SiCO4 (space group P2), -3.6% biaxial strain in the (010) plane, other dimensions held
functional: WC
calculated band gap E_g: 6.92 eV

defect chalcopyrite CdGa2Se4 (space group I-4), +4.5% biaxial strain in the (001) plane
functional: PBEsol
calculated band gap E_g: 1.29 eV
expt.: unstrained CdGa2Se4 (I-4): band gap = 2.43 eV (single crystal, photoelectric measurements)

Zn7SSe6 (space group Imm2)
functional: PBEsol+D3
calculated band gap E_g: 1.53 eV

CuNa3I4 (space group P-43m)
functional: WC
calculated band gap E_g: 2.14 eV

W2CdZnO8 (space group P2)
functional: HSE06@PBE
calculated band gap E_g: 4.73 eV

H2S (space group P4_2nm)
functional: rev-vdW-DF2
calculated band gap E_g: 4.39 eV

PbSiCTe (space group R3m), at 2 GPa
functional: GLLB-SC
calculated band gap E_g: 0.54 eV

Hf3SnSe2Te6 (space group P3m1)
functional: HSEsol
calculated band gap E_g: 0.00 eV

cubic diamond (C), -2% biaxial strain in the (001) plane
functional: GFN1-xTB (tight binding)
calculated band gap E_g: 5.81 eV
expt.: unstrained C (diamond II, Fd-3m): band gap = 5.47 eV

wurtzite HgS (space group P63mc)
functional: PBEsol0
calculated band gap E_g: 0.90 eV
expt.: HgS (hexagonal, P3121): band gap = 2.0 eV (300 K)

SnGeSeTe (space group Pmn2_1), +1.5% uniaxial strain along [100]
functional: HSE06@PBE
calculated band gap E_g: 0.69 eV

CrGeO4 (space group Cmmm)
functional: revPBE
calculated band gap E_g: 0.00 eV